Computed values

| formula | symmetry | functional | mean atomic volume [A^3/atom] |
|---|---|---|---|
| Co2Ag2F7 | I41/amd, No. 141 | r2SCAN+U | 12.9 |
| Rb3Cr(O2)4 | I-42m | DFT (r2SCAN) | 15.8 |
| Ba2MgB2S6 | C2/m | DFT (r2SCAN) | 22.7 |
| Ag4Ni2La3 | C2/m, No. 12 | DFT (r2SCAN) | 22.8 |
| FrCoCl3 | P63/mmc | r2SCAN+U+rVV10 | 27.3 |
| CrMn2Rb6Cl12 | I4/mmm, No. 139 | r2SCAN+U+rVV10 | 28.7 |
| ZnPd2Y7 | P4/mbm, No. 127 | DFT (r2SCAN) | 26.9 |
| Ga3NiMg3 | C2/m, No. 12 | DFT (r2SCAN) | 17.8 |